DFT (r2SCAN) predicts that carbon (space group No. 227) (uniaxial tension along [100] superimposed on a constant hydrostatic tensile stress of 2 GPa, other stress components relaxed, stress and strain relative to the hydrostatic state) has a σ_true (tension, ε = 15%) of 135.6 GPa, a σ_true (tension, ε = 17.5%) of 151.5 GPa, a σ_true (tension, ε = 20%) of 165.5 GPa, a σ_true (tension, ε = 22.5%) of 177.6 GPa, a σ_true (tension, ε = 25%) of 187.7 GPa and a σ_true (tension, ε = 27.5%) of 195.8 GPa.
hybrid DFT (HSE06) gives a rhenium atom occupying a gallium lattice site in wurtzite gallium nitride (space group No. 186) (total magnetic moment 0 μB for q = +4 and 1 μB for q = +3) (remark: an unsure charge correction; such energies were too low in their lab check) a vertical photoluminescence energy for electron capture at charge +4 of 2.39 eV and a vertical optical transition energy for hole ionization at q = +4 of 0.82 eV.
r²SCAN + Boltzmann transport (3- and 4-phonon scattering) gives aluminum antimonide (space group No. 216) (remark: only informally compared with measurements) a κ_L (300 K, isotopically pure) of 66.4 W/(m·K).
DFT (r2SCAN) gives an O vacancy near the interface of SiO2 on the polar faces of 4H-SiC (0.9 Å into the amorphous SiO2 from interface 1, the Si face, (0001), of 4H-SiC against SiO2, total charge 0, reaction: Si-Si + H2O → Si-OH + H-Si) (remark: one path at one site in one model; the bonds that change differ from those named; an end point may not be fully relaxed; not checked against measurements) a reaction energy, ΔE of -0.25 eV.